Q: What does PET-MAD-S 1.6 (machine-learned potential) give for B2SbP [P-4m2, tetragonal]?
A: The energy of mixing from BP and BSb in the F-43m structure is 147.7 meV/atom.